Relaxed structures from a DFT study of these cases:
- a 2-atom W cluster on graphene
- a single W adatom on graphene
- a 3-atom W cluster on graphene
- a 4-atom W cluster on graphene
- a 5-atom W cluster on graphene
- a 6-atom W cluster on graphene

They can include metastable forms and reference structures, such as a clean host or a free molecule. Learned potentials proposed many of the starting structures, and made any amorphous part.

A slab (C50W, net moment 6 μB), relaxed in r2SCAN+rVV10:
51
Lattice="12.2745 0 0 6.1372 10.63 0 0 0 18.5" pbc="T T F"
C -0.001 0 1.994
C 2.454 0.003 1.998
C 4.91 0.002 1.988
C 7.365 0.002 1.98
C 9.819 0 1.984
C 1.227 0.71 1.994
C 3.683 0.711 1.99
C 6.139 0.711 1.98
C 8.592 0.709 1.98
C 11.048 0.708 1.988
C 1.227 2.125 1.994
C 3.682 2.126 1.988
C 6.137 2.126 1.98
C 8.59 2.124 1.981
C 11.046 2.124 1.991
C 2.455 2.834 1.994
C 4.91 2.835 1.984
C 7.365 2.833 1.981
C 9.819 2.833 1.989
C 12.275 2.832 1.998
C 9.818 4.246 2.004
C 12.276 4.247 2.011
C 2.454 4.251 1.998
C 4.908 4.251 1.988
C 7.363 4.25 1.989
C 11.05 4.949 2.026
C 3.683 4.961 1.994
C 6.136 4.96 1.991
C 8.588 4.957 2.005
C 13.504 4.959 2.01
C 3.683 6.377 1.994
C 6.134 6.376 1.998
C 8.579 6.373 2.028
C 13.507 6.378 2.012
C 4.909 7.088 1.994
C 7.36 7.087 2.012
C 12.287 7.091 2.028
C 14.733 7.088 1.998
C 4.909 8.504 1.994
C 7.362 8.505 2.01
C 9.817 8.516 2.026
C 12.28 8.509 2.003
C 14.731 8.504 1.991
C 6.138 9.213 1.998
C 8.59 9.218 2.011
C 11.049 9.22 2.002
C 13.505 9.215 1.988
C 15.958 9.214 1.988
C 11.053 6.374 2.075
C 9.812 7.091 2.075
W 10.488 6.813 4.374

A slab (C50W, net moment 6 μB), relaxed in r2SCAN+rVV10:
51
Lattice="12.2745 0 0 6.1372 10.63 0 0 0 18.5" pbc="T T F"
C 0.002 0.004 2.012
C 2.455 0 1.991
C 4.909 0.001 1.985
C 7.362 0.001 1.991
C 9.815 0.004 2.011
C 1.23 0.711 1.998
C 3.683 0.709 1.989
C 6.137 0.71 1.989
C 8.589 0.712 1.997
C 11.046 0.711 2.01
C 3.682 2.125 1.996
C 6.137 2.126 1.995
C 8.592 2.128 1.995
C 11.047 2.125 1.999
C 13.501 2.127 1.996
C 2.455 2.833 1.996
C 4.911 2.834 2
C 7.366 2.834 1.995
C 9.821 2.836 1.995
C 12.275 2.836 1.996
C 2.453 4.249 1.999
C 4.91 4.248 2.01
C 7.367 4.25 1.997
C 9.82 4.252 1.988
C 12.274 4.252 1.989
C 3.682 4.957 2.012
C 6.141 4.956 2.01
C 8.595 4.96 1.989
C 11.049 4.961 1.985
C 13.504 4.96 1.992
C 6.145 6.37 2.023
C 8.594 6.377 1.985
C 11.048 6.378 1.979
C 13.499 6.377 1.989
C 15.946 6.37 2.029
C 7.372 7.085 1.999
C 9.823 7.087 1.979
C 12.274 7.088 1.981
C 14.724 7.086 2.004
C 7.37 8.506 2
C 9.821 8.502 1.979
C 12.27 8.504 1.98
C 14.722 8.506 2.003
C 6.146 9.221 2.027
C 8.595 9.213 1.987
C 11.046 9.214 1.98
C 13.5 9.214 1.988
C 15.948 9.221 2.026
C 4.91 7.078 2.076
C 17.182 8.511 2.078
W 5 7.816 4.393

A slab (C50W, net moment 6 μB), relaxed in r2SCAN+rVV10:
51
Lattice="12.2745 0 0 6.1372 10.63 0 0 0 18.5" pbc="T T F"
C 4.909 -0.001 1.999
C 1.23 0.696 2.029
C 3.686 0.707 2.012
C 6.138 0.709 1.995
C 8.591 0.709 1.991
C 11.042 0.704 2.005
C 3.687 2.126 2.015
C 6.138 2.125 1.995
C 8.589 2.124 1.996
C 11.035 2.122 2.028
C 2.468 2.84 2.033
C 4.913 2.836 2
C 7.364 2.836 1.993
C 9.815 2.835 2.01
C 2.46 4.257 2.008
C 4.911 4.252 1.993
C 7.364 4.252 1.992
C 9.817 4.253 2.007
C 12.271 4.263 2.026
C 3.685 4.963 1.991
C 6.139 4.962 1.988
C 8.592 4.962 1.995
C 11.045 4.965 2.009
C 13.504 4.968 2.005
C 3.683 6.38 1.982
C 6.137 6.378 1.984
C 8.591 6.378 1.99
C 11.046 6.381 1.994
C 13.502 6.38 1.988
C 4.911 7.087 1.98
C 7.365 7.086 1.986
C 9.819 7.088 1.99
C 12.274 7.089 1.989
C 14.732 7.088 1.982
C 4.907 8.502 1.981
C 7.365 8.502 1.989
C 9.82 8.503 1.991
C 12.274 8.504 1.987
C 14.729 8.504 1.98
C 6.137 9.21 1.989
C 8.594 9.21 1.996
C 11.048 9.213 1.992
C 13.502 9.213 1.984
C 15.957 9.211 1.981
C 6.135 10.623 2.005
C 8.594 10.625 2.013
C 13.5 10.629 1.988
C 15.954 10.628 1.989
C 1.233 2.121 2.079
C 12.268 2.84 2.074
W 12.932 2.461 4.383

A slab (C50W, net moment 5.9 μB), relaxed in r2SCAN+rVV10:
51
Lattice="12.2745 0 0 6.1372 10.63 0 0 0 18.5" pbc="T T F"
C 0 0 1.994
C 2.454 0.003 1.997
C 4.91 0.003 1.988
C 7.366 0.002 1.979
C 9.82 0 1.984
C 1.227 0.709 1.993
C 3.682 0.711 1.99
C 6.139 0.711 1.979
C 8.592 0.709 1.979
C 11.047 0.708 1.988
C 1.228 2.125 1.993
C 3.682 2.127 1.988
C 6.137 2.126 1.979
C 8.591 2.124 1.981
C 11.048 2.124 1.991
C 2.455 2.834 1.993
C 4.91 2.835 1.984
C 7.364 2.833 1.981
C 9.819 2.832 1.989
C 12.275 2.832 1.997
C 9.818 4.245 2.006
C 12.277 4.248 2.012
C 2.455 4.252 1.998
C 4.909 4.252 1.988
C 7.363 4.25 1.989
C 11.049 4.948 2.028
C 3.683 4.961 1.993
C 6.135 4.96 1.991
C 8.587 4.956 2.006
C 13.505 4.959 2.01
C 3.684 6.378 1.993
C 6.134 6.377 1.997
C 8.58 6.374 2.028
C 13.507 6.378 2.011
C 4.909 7.087 1.993
C 7.36 7.087 2.011
C 12.286 7.091 2.029
C 14.732 7.088 1.997
C 4.91 8.504 1.993
C 7.362 8.505 2.01
C 9.817 8.516 2.028
C 12.28 8.509 2.004
C 14.732 8.504 1.99
C 6.137 9.213 1.998
C 8.589 9.217 2.011
C 11.049 9.22 2.004
C 13.504 9.215 1.988
C 15.958 9.213 1.988
C 11.054 6.373 2.076
C 9.812 7.09 2.076
W 10.48 6.801 4.376

A slab (C50W, net moment 6 μB), relaxed in r2SCAN+rVV10:
51
Lattice="12.2745 0 0 6.1372 10.63 0 0 0 18.5" pbc="T T F"
C 0 0.001 1.993
C 2.454 0.004 2.001
C 4.911 0.003 1.993
C 7.366 0.002 1.981
C 9.82 0 1.983
C 1.226 0.71 1.994
C 3.682 0.711 1.995
C 6.139 0.71 1.982
C 8.593 0.709 1.979
C 11.047 0.708 1.987
C 1.228 2.126 1.992
C 3.682 2.127 1.988
C 6.137 2.126 1.981
C 8.591 2.125 1.982
C 11.048 2.125 1.991
C 2.455 2.835 1.991
C 4.909 2.835 1.984
C 7.364 2.833 1.982
C 9.819 2.834 1.991
C 12.275 2.833 1.996
C 7.362 4.25 1.992
C 9.819 4.246 2.01
C 12.277 4.249 2.008
C 2.455 4.252 1.992
C 4.908 4.251 1.986
C 3.682 4.96 1.988
C 6.135 4.96 1.991
C 8.587 4.955 2.011
C 11.05 4.952 2.028
C 13.504 4.96 2.003
C 3.683 6.378 1.986
C 6.134 6.377 1.996
C 8.579 6.371 2.037
C 13.506 6.378 2.002
C 4.908 7.087 1.989
C 7.359 7.086 2.015
C 12.284 7.088 2.023
C 14.732 7.088 1.988
C 4.909 8.504 1.99
C 7.362 8.506 2.013
C 9.819 8.518 2.04
C 12.28 8.508 2.006
C 14.731 8.504 1.985
C 6.138 9.213 1.998
C 8.589 9.218 2.018
C 11.05 9.219 2.011
C 13.503 9.214 1.987
C 15.958 9.213 1.984
C 11.057 6.372 2.066
C 9.816 7.089 2.092
W 10.155 6.923 4.415

A slab (C50W, net moment 5.4 μB), relaxed in PBEsol:
51
Lattice="12.294 0 0 6.147 10.6469 0 0 0 18.5294" pbc="T T F"
C 0 0 1.993
C 2.458 0.005 2
C 4.918 0.004 1.993
C 7.377 0.003 1.983
C 9.836 0 1.984
C 1.228 0.711 1.994
C 3.687 0.713 1.993
C 6.149 0.712 1.983
C 8.606 0.71 1.98
C 11.065 0.708 1.987
C 1.231 2.128 1.993
C 3.688 2.131 1.987
C 6.147 2.13 1.98
C 8.604 2.127 1.983
C 11.066 2.127 1.993
C 2.458 2.839 1.992
C 4.917 2.84 1.984
C 7.376 2.836 1.983
C 9.835 2.836 1.993
C 12.295 2.835 1.999
C 9.834 4.249 2.014
C 2.458 4.259 1.997
C 4.916 4.258 1.987
C 7.374 4.257 1.993
C 12.297 4.253 2.017
C 3.688 4.969 1.993
C 6.144 4.968 1.993
C 8.598 4.963 2.014
C 11.067 4.951 2.038
C 13.527 4.967 2.012
C 3.69 6.388 1.994
C 6.143 6.386 1.999
C 8.59 6.382 2.039
C 13.531 6.389 2.018
C 4.916 7.099 1.993
C 7.37 7.098 2.017
C 12.31 7.104 2.039
C 14.757 7.1 2
C 4.918 8.517 1.993
C 7.373 8.519 2.012
C 9.833 8.534 2.039
C 12.302 8.524 2.014
C 14.756 8.518 1.993
C 6.148 9.227 1.997
C 8.603 9.234 2.018
C 11.066 9.237 2.014
C 13.526 9.23 1.993
C 15.984 9.228 1.988
C 11.075 6.382 2.083
C 9.825 7.103 2.084
W 10.481 6.791 4.239

A slab (C50W, net moment 5.6 μB), relaxed in rev-vdW-DF2:
51
Lattice="12.3195 0 0 6.1598 10.669 0 0 0 18.5679" pbc="T T F"
C 0 0 1.999
C 2.463 0.004 2.003
C 4.928 0.003 1.995
C 7.392 0.003 1.986
C 9.856 0 1.991
C 1.231 0.712 1.999
C 3.695 0.714 1.997
C 6.162 0.713 1.986
C 8.624 0.711 1.986
C 11.088 0.71 1.994
C 1.233 2.133 1.999
C 3.695 2.135 1.994
C 6.159 2.134 1.986
C 8.622 2.132 1.987
C 11.089 2.131 1.998
C 2.463 2.845 1.999
C 4.927 2.845 1.991
C 7.391 2.843 1.987
C 9.855 2.842 1.996
C 12.32 2.841 2.004
C 2.463 4.268 2.004
C 4.926 4.267 1.994
C 7.389 4.266 1.996
C 9.854 4.259 2.014
C 12.322 4.262 2.019
C 3.696 4.979 1.999
C 6.157 4.979 1.998
C 8.617 4.974 2.014
C 11.09 4.963 2.038
C 13.554 4.977 2.017
C 3.697 6.401 1.999
C 6.156 6.4 2.004
C 8.609 6.396 2.039
C 13.558 6.402 2.019
C 4.926 7.113 2
C 7.386 7.112 2.019
C 12.334 7.118 2.038
C 14.787 7.114 2.003
C 4.928 8.535 1.999
C 7.389 8.537 2.017
C 12.326 8.541 2.013
C 14.786 8.536 1.997
C 9.853 8.551 2.038
C 6.16 9.246 2.004
C 13.554 9.249 1.995
C 16.017 9.247 1.994
C 8.621 9.252 2.019
C 11.089 9.255 2.013
C 11.097 6.396 2.091
C 9.846 7.118 2.091
W 10.492 6.786 4.314

A slab (C50W2), relaxed in r2SCAN+rVV10:
52
Lattice="12.2745 0 0 6.1372 10.63 0 0 0 18.5" pbc="T T F"
C 7.365 0 2.003
C 9.82 0.004 2.003
C 12.275 0.005 1.988
C 1.229 0.71 1.979
C 3.682 0.703 1.988
C 6.137 0.705 2.003
C 8.591 0.708 2.003
C 11.05 0.712 1.993
C 1.228 2.126 1.975
C 3.678 2.118 1.996
C 6.138 2.116 2.016
C 8.596 2.124 2.003
C 11.05 2.128 1.987
C 2.452 2.83 1.98
C 4.908 2.816 2.02
C 7.373 2.83 2.016
C 9.824 2.835 1.994
C 12.275 2.835 1.977
C 7.382 4.244 2.021
C 9.825 4.25 1.989
C 14.722 4.248 1.983
C 12.275 4.252 1.976
C 3.664 4.95 2.013
C 8.601 4.96 1.997
C 11.049 4.961 1.979
C 13.496 4.961 1.98
C 6.155 6.389 2.013
C 8.598 6.378 1.98
C 11.045 6.377 1.979
C 13.493 6.378 1.997
C 7.372 7.091 1.983
C 9.819 7.086 1.975
C 12.269 7.089 1.989
C 14.712 7.094 2.021
C 7.368 8.509 1.98
C 9.819 8.504 1.977
C 12.271 8.504 1.993
C 14.721 8.509 2.016
C 17.186 8.523 2.021
C 6.141 9.22 1.996
C 8.592 9.213 1.975
C 11.044 9.211 1.987
C 13.498 9.214 2.003
C 15.957 9.223 2.016
C 8.591 10.628 1.979
C 11.045 10.627 1.993
C 4.902 4.242 2.066
C 6.15 4.962 2.066
C 15.944 6.377 2.066
C 4.917 7.097 2.066
W 5.46 4.719 4.28
W 4.361 6.62 4.281

A slab (C50W2), relaxed in r2SCAN+rVV10:
52
Lattice="12.2745 0 0 6.1372 10.63 0 0 0 18.5" pbc="T T F"
C 8.602 0.715 1.938
C 13.492 10.624 1.938
C 0.005 0 2.007
C 1.231 0.711 2.006
C 3.678 0.709 2.007
C 6.128 0.712 2.009
C 11.064 0.713 2.002
C 1.232 2.127 2.004
C 3.681 2.128 2.004
C 6.132 2.138 1.992
C 8.595 2.136 2.01
C 11.059 2.133 1.997
C 2.459 2.836 2.004
C 4.909 2.838 2
C 7.356 2.845 1.992
C 9.832 2.847 2.002
C 12.283 2.84 2
C 2.457 4.253 2.004
C 4.909 4.255 2.001
C 7.363 4.255 2
C 9.822 4.256 2.007
C 12.278 4.256 2.004
C 3.683 4.961 2.003
C 6.135 4.963 2.001
C 8.592 4.963 2.004
C 11.051 4.962 2.006
C 13.505 4.963 2.004
C 3.685 6.376 2.002
C 6.137 6.378 2.003
C 8.589 6.376 2.004
C 11.043 6.376 2.006
C 13.502 6.376 2.004
C 4.911 7.084 2.002
C 7.363 7.085 2.004
C 9.817 7.083 2.004
C 12.272 7.083 2.007
C 14.732 7.084 2
C 4.911 8.501 2
C 7.361 8.502 2.004
C 9.811 8.5 2
C 12.262 8.492 2.002
C 14.738 8.493 1.992
C 6.139 9.211 2.004
C 8.587 9.212 2.003
C 11.035 9.206 1.997
C 13.499 9.203 2.01
C 15.962 9.2 1.992
C 8.589 10.627 2.006
C 11.03 10.626 2.002
C 15.967 10.627 2.01
W 8.921 0.897 4.206
W 13.174 10.44 4.206

A slab (C50W2), relaxed in r2SCAN+rVV10:
52
Lattice="12.2745 0 0 6.1372 10.63 0 0 0 18.5" pbc="T T F"
C 0 0 1.996
C 1.227 0.708 1.997
C 3.68 0.705 1.999
C 6.138 0.696 2.005
C 8.597 0.706 1.995
C 11.049 0.708 1.995
C 3.672 2.12 2.006
C 6.136 2.112 2.016
C 8.604 2.117 2.006
C 11.048 2.125 1.996
C 13.499 2.125 1.996
C 2.45 2.834 1.998
C 4.898 2.829 2.013
C 7.375 2.826 2.023
C 9.825 2.833 2
C 12.275 2.836 1.995
C 4.897 4.259 2.01
C 7.375 4.258 2.033
C 9.823 4.254 2.002
C 12.274 4.251 1.995
C 14.723 4.252 1.996
C 3.673 4.968 2.001
C 6.135 4.974 2.02
C 8.607 4.97 2.014
C 11.05 4.963 1.997
C 13.501 4.962 1.994
C 6.135 6.392 2.006
C 8.596 6.381 2.003
C 11.048 6.379 1.998
C 13.5 6.378 1.994
C 15.953 6.381 1.993
C 4.909 7.092 1.995
C 7.366 7.092 2.001
C 9.823 7.089 1.998
C 12.276 7.087 1.996
C 14.729 7.089 1.992
C 7.364 8.505 1.997
C 9.819 8.504 1.996
C 12.274 8.503 1.995
C 14.729 8.504 1.991
C 17.183 8.507 1.993
C 6.138 9.214 1.996
C 8.593 9.213 1.996
C 11.048 9.211 1.996
C 13.503 9.211 1.993
C 15.958 9.213 1.991
C 8.59 10.628 1.997
C 11.044 10.625 1.999
C 13.502 10.625 1.996
C 15.959 10.628 1.993
W 6.267 3.579 4.046
W 6.925 3.752 6.074

A slab (C50W2), relaxed in r2SCAN+rVV10:
52
Lattice="12.2745 0 0 6.1372 10.63 0 0 0 18.5" pbc="T T F"
C 2.454 0.001 2.001
C 9.818 0.006 1.972
C 12.274 0.002 1.997
C 1.228 0.708 2.001
C 3.683 0.707 1.998
C 6.139 0.703 1.972
C 8.592 0.71 1.962
C 11.044 0.712 1.982
C 3.681 2.117 2.014
C 6.142 2.118 1.979
C 8.593 2.125 1.962
C 11.043 2.127 1.981
C 13.497 2.124 2.006
C 2.448 2.83 2.026
C 4.914 2.818 2.007
C 7.367 2.829 1.966
C 9.819 2.834 1.971
C 12.271 2.834 1.997
C 4.922 4.237 2.046
C 7.371 4.246 1.982
C 12.269 4.25 1.998
C 14.712 4.244 2.047
C 9.818 4.253 1.979
C 6.152 4.944 2.019
C 8.598 4.96 1.99
C 11.046 4.962 1.987
C 13.496 4.958 2.015
C 8.598 6.38 2.014
C 11.048 6.377 1.987
C 13.496 6.379 1.991
C 15.942 6.395 2.021
C 4.898 7.102 2.046
C 7.382 7.095 2.044
C 9.825 7.089 1.997
C 12.276 7.086 1.98
C 14.723 7.093 1.983
C 7.372 8.508 2.024
C 9.823 8.504 1.997
C 12.275 8.505 1.971
C 14.727 8.51 1.967
C 17.18 8.521 2.007
C 6.139 9.222 2.013
C 8.597 9.214 2.006
C 11.051 9.212 1.981
C 13.501 9.214 1.962
C 15.952 9.221 1.979
C 11.05 10.627 1.982
C 13.502 10.629 1.962
C 3.677 4.961 2.118
C 6.143 6.377 2.115
W 4.307 4.758 4.306
W 5.51 6.588 4.302

A slab (C50W2), relaxed in r2SCAN+rVV10:
52
Lattice="12.2745 0 0 6.1372 10.63 0 0 0 18.5" pbc="T T F"
C 2.451 0.003 2.001
C 4.911 0.012 2.013
C 7.368 0.004 1.994
C 9.821 0.001 1.992
C 12.273 0.001 1.995
C 1.225 0.71 1.996
C 3.682 0.713 2.003
C 6.139 0.713 2
C 8.593 0.71 1.992
C 11.046 0.709 1.994
C 1.227 2.126 1.994
C 3.682 2.127 1.997
C 6.137 2.128 1.996
C 8.592 2.126 1.994
C 11.047 2.125 1.997
C 2.454 2.834 1.994
C 4.91 2.836 1.996
C 7.364 2.834 1.994
C 9.819 2.833 1.997
C 12.274 2.832 1.997
C 9.819 4.247 2.003
C 12.276 4.248 2.001
C 2.456 4.251 1.992
C 4.909 4.252 1.993
C 7.362 4.251 1.995
C 11.048 4.948 2.014
C 3.683 4.96 1.991
C 6.136 4.96 1.994
C 8.588 4.958 2
C 13.505 4.957 1.996
C 3.685 6.377 1.989
C 6.136 6.377 1.994
C 8.578 6.369 2.011
C 11.05 6.367 2.029
C 13.511 6.373 1.998
C 4.91 7.087 1.99
C 7.361 7.084 2
C 9.81 7.08 2.037
C 12.287 7.082 2.009
C 14.734 7.086 1.989
C 4.91 8.504 1.99
C 7.361 8.507 2.001
C 9.811 8.511 2.036
C 12.287 8.509 2.007
C 14.735 8.504 1.989
C 6.136 9.214 1.994
C 8.578 9.221 2.012
C 11.05 9.224 2.027
C 13.511 9.217 1.996
C 15.959 9.213 1.989
W 10.811 7.79 4.093
W 9.741 7.764 5.95

A slab (C50W2), relaxed in r2SCAN+rVV10:
52
Lattice="12.2745 0 0 6.1372 10.63 0 0 0 18.5" pbc="T T F"
C 0.011 0.003 2.023
C 2.46 0.002 2.002
C 4.91 0 1.997
C 7.361 0.001 2.001
C 9.81 0.004 2.026
C 1.24 0.715 2.011
C 3.685 0.711 1.999
C 6.135 0.71 1.998
C 8.578 0.715 2.008
C 11.048 0.72 2.025
C 1.231 2.128 2
C 3.684 2.127 1.998
C 6.136 2.126 1.997
C 8.588 2.127 1.998
C 11.046 2.144 2.001
C 2.456 2.835 1.997
C 4.91 2.836 1.997
C 7.364 2.836 1.996
C 9.819 2.84 1.996
C 12.274 2.839 1.996
C 2.455 4.252 1.994
C 4.91 4.251 1.994
C 7.365 4.252 1.994
C 9.819 4.255 1.995
C 12.274 4.254 1.995
C 3.681 4.959 1.993
C 6.138 4.958 1.993
C 8.592 4.962 1.995
C 11.047 4.963 1.997
C 13.502 4.96 1.995
C 3.681 6.374 1.993
C 6.139 6.373 1.992
C 8.594 6.378 1.995
C 11.047 6.379 1.999
C 13.5 6.375 1.998
C 4.91 7.077 1.994
C 7.367 7.082 1.994
C 9.821 7.087 1.998
C 12.274 7.086 1.999
C 14.726 7.082 1.998
C 4.911 8.491 2
C 7.373 8.498 2.001
C 9.821 8.504 1.997
C 12.273 8.504 1.999
C 14.721 8.497 2.008
C 6.147 9.204 2.008
C 8.596 9.212 1.999
C 11.047 9.213 1.998
C 13.498 9.211 2.002
C 15.948 9.204 2.017
W 17.125 10.177 4.082
W 10.74 0.67 5.89

A slab (C50W2), relaxed in PBEsol:
52
Lattice="12.294 0 0 6.147 10.6469 0 0 0 18.5294" pbc="T T F"
C 2.458 0 1.988
C 9.834 0.008 1.967
C 12.293 0.003 1.987
C 1.23 0.71 1.988
C 3.689 0.707 1.987
C 6.149 0.702 1.967
C 8.605 0.711 1.958
C 11.062 0.714 1.973
C 3.688 2.118 2.013
C 6.151 2.119 1.984
C 8.606 2.128 1.959
C 11.06 2.131 1.972
C 13.518 2.128 1.996
C 2.45 2.836 2.024
C 4.922 2.816 2.019
C 7.38 2.832 1.973
C 9.834 2.839 1.966
C 12.29 2.84 1.988
C 7.385 4.251 2
C 9.833 4.261 1.978
C 12.287 4.256 1.994
C 8.612 4.968 1.998
C 11.063 4.97 1.983
C 13.516 4.965 2.02
C 8.613 6.392 2.02
C 11.066 6.387 1.983
C 13.517 6.389 1.998
C 9.842 7.101 1.994
C 12.296 7.096 1.977
C 14.744 7.106 2
C 7.385 8.521 2.024
C 9.84 8.517 1.988
C 12.295 8.518 1.966
C 14.75 8.525 1.973
C 17.207 8.541 2.019
C 6.147 9.239 2.013
C 8.611 9.228 1.996
C 11.07 9.225 1.972
C 13.524 9.228 1.959
C 15.978 9.238 1.984
C 11.068 10.643 1.973
C 13.524 10.646 1.958
C 4.933 4.241 2.082
C 14.731 4.249 2.057
C 6.166 4.949 2.052
C 3.679 4.971 2.149
C 6.157 6.385 2.15
C 15.963 6.408 2.053
C 4.903 7.115 2.082
C 7.398 7.108 2.058
W 4.38 4.739 4.228
W 5.454 6.617 4.229

A slab (C50W2), relaxed in rev-vdW-DF2:
52
Lattice="12.3195 0 0 6.1598 10.669 0 0 0 18.5679" pbc="T T F"
C 2.463 0 2.001
C 9.854 0.007 1.969
C 12.318 0.002 1.997
C 1.233 0.711 2.001
C 3.697 0.709 1.997
C 6.161 0.704 1.97
C 8.623 0.713 1.959
C 11.085 0.715 1.981
C 3.696 2.124 2.019
C 6.164 2.124 1.981
C 8.624 2.133 1.96
C 11.083 2.135 1.981
C 13.547 2.133 2.009
C 2.457 2.843 2.033
C 4.933 2.825 2.018
C 7.395 2.838 1.967
C 9.855 2.845 1.971
C 12.316 2.845 2
C 7.398 4.261 1.989
C 9.853 4.269 1.983
C 12.314 4.265 2.004
C 6.177 4.959 2.038
C 8.629 4.978 1.998
C 11.086 4.98 1.992
C 13.546 4.976 2.026
C 8.629 6.404 2.026
C 11.089 6.4 1.992
C 13.545 6.402 1.998
C 15.998 6.421 2.038
C 9.861 7.115 2.003
C 12.322 7.111 1.983
C 14.777 7.119 1.989
C 7.399 8.538 2.033
C 9.859 8.535 2
C 12.32 8.536 1.971
C 14.78 8.542 1.967
C 17.242 8.555 2.018
C 8.628 9.247 2.008
C 11.092 9.245 1.981
C 13.551 9.247 1.96
C 6.16 9.257 2.018
C 16.011 9.256 1.98
C 11.09 10.665 1.981
C 13.552 10.668 1.959
C 4.943 4.251 2.08
C 14.766 4.26 2.066
C 4.913 7.129 2.08
C 7.409 7.121 2.067
C 3.69 4.983 2.16
C 6.165 6.397 2.16
W 4.364 4.768 4.308
W 5.491 6.613 4.308

A slab (C50W2), relaxed in PBEsol:
52
Lattice="12.294 0 0 6.147 10.6469 0 0 0 18.5294" pbc="T T F"
C 2.454 0.005 2.003
C 4.918 0.019 2.021
C 7.381 0.004 2.001
C 9.837 0.001 1.987
C 12.292 0.001 1.988
C 1.227 0.712 1.99
C 3.687 0.716 2.002
C 6.148 0.716 2.002
C 8.609 0.711 1.988
C 11.065 0.71 1.985
C 1.23 2.13 1.986
C 3.688 2.133 1.989
C 6.147 2.132 1.99
C 8.606 2.129 1.986
C 11.065 2.127 1.987
C 2.459 2.839 1.986
C 4.918 2.841 1.988
C 7.377 2.839 1.987
C 9.835 2.836 1.989
C 12.294 2.836 1.989
C 2.462 4.257 1.988
C 4.918 4.259 1.986
C 7.374 4.257 1.99
C 9.834 4.252 2.002
C 12.295 4.252 2.002
C 11.065 4.95 2.021
C 3.69 4.968 1.987
C 6.145 4.968 1.989
C 8.601 4.964 2.003
C 13.528 4.964 2.001
C 3.691 6.387 1.988
C 6.144 6.387 1.991
C 8.589 6.379 2.023
C 13.54 6.379 2.019
C 4.917 7.098 1.987
C 7.37 7.096 2.005
C 14.759 7.096 2
C 4.917 8.518 1.987
C 7.37 8.52 2.005
C 14.759 8.52 2
C 6.144 9.229 1.991
C 8.589 9.237 2.022
C 13.54 9.237 2.019
C 15.985 9.229 1.988
C 11.065 6.371 2.054
C 9.82 7.089 2.053
C 12.309 7.089 2.053
C 9.82 8.526 2.053
C 12.309 8.526 2.053
C 11.065 9.245 2.053
W 11.069 7.804 3.945
W 11.087 7.79 6.032

A slab (C50W2), relaxed in rev-vdW-DF2:
52
Lattice="12.3195 0 0 6.1598 10.669 0 0 0 18.5679" pbc="T T F"
C 2.459 0.004 2.002
C 4.928 0.017 2.016
C 7.396 0.004 2.006
C 9.857 0.001 2.002
C 12.318 0.001 2
C 1.229 0.713 1.999
C 3.695 0.717 2.003
C 6.161 0.717 2.006
C 8.626 0.713 2.001
C 11.087 0.711 2.001
C 1.232 2.134 1.999
C 3.696 2.136 2
C 6.16 2.137 2.001
C 8.623 2.134 1.999
C 11.088 2.132 2.001
C 2.463 2.845 1.999
C 4.928 2.847 2.001
C 7.392 2.845 1.999
C 9.855 2.843 2
C 12.32 2.842 2.001
C 2.466 4.266 2.002
C 4.927 4.268 2.001
C 7.389 4.266 1.999
C 9.855 4.262 2.004
C 12.321 4.262 2.007
C 3.697 4.978 2.002
C 6.158 4.978 2.001
C 8.619 4.975 2.002
C 11.088 4.962 2.017
C 13.556 4.975 2.007
C 3.699 6.4 2.003
C 6.158 6.4 2
C 8.608 6.392 2.011
C 11.089 6.386 2.037
C 13.564 6.394 2.017
C 4.928 7.113 2
C 7.387 7.11 2.004
C 9.843 7.105 2.035
C 12.334 7.106 2.033
C 14.79 7.111 2.008
C 4.928 8.535 2
C 7.387 8.538 2.003
C 9.843 8.543 2.034
C 12.334 8.543 2.032
C 14.789 8.537 2.008
C 6.158 9.248 2
C 16.018 9.248 2.002
C 8.608 9.256 2.011
C 11.089 9.262 2.036
C 13.564 9.254 2.017
W 10.965 7.819 4
W 10.442 7.796 6.029

A slab (C50W3, net moment 1 μB), relaxed in r2SCAN+rVV10:
53
Lattice="12.2745 0 0 6.1372 10.63 0 0 0 18.5" pbc="T T F"
C 11.044 0.706 1.882
C 11.055 2.142 1.888
C 13.509 2.142 1.917
C 12.29 2.851 1.869
C 2.458 4.256 1.948
C 12.28 4.26 1.909
C 13.505 4.965 1.931
C 17.176 8.493 1.931
C 15.952 9.193 1.934
C 6.152 10.619 1.912
C 1.234 0.714 1.986
C 8.579 0.704 2.018
C 3.684 2.128 2.035
C 8.585 2.126 2.046
C 2.458 2.839 1.963
C 9.817 2.845 1.985
C 4.91 4.253 2.022
C 9.82 4.266 2.011
C 3.683 4.96 1.978
C 6.136 4.959 2.036
C 8.591 4.963 2.049
C 11.047 4.966 1.967
C 3.682 6.376 1.96
C 6.138 6.375 2.009
C 11.048 6.381 2.006
C 13.502 6.38 1.96
C 4.908 7.081 1.964
C 7.364 7.082 2.035
C 9.819 7.085 2.049
C 12.274 7.087 1.995
C 14.729 7.082 1.957
C 7.367 8.497 2.026
C 12.275 8.504 2.032
C 14.729 8.5 1.963
C 6.136 9.2 1.957
C 13.498 9.209 2.014
C 13.494 10.625 2.049
C 15.952 10.62 1.957
C 2.462 0 2.061
C 4.91 0 2.086
C 3.684 0.711 2.075
C 6.133 0.708 2.08
C 6.135 2.127 2.083
C 4.907 2.836 2.053
C 7.355 2.838 2.082
C 7.363 4.253 2.063
C 8.594 6.379 2.051
C 9.822 8.503 2.074
C 8.593 9.209 2.068
C 11.046 9.212 2.072
W 10.323 1.412 3.971
W 12.347 0.188 4.337
W 11.853 1.91 5.685
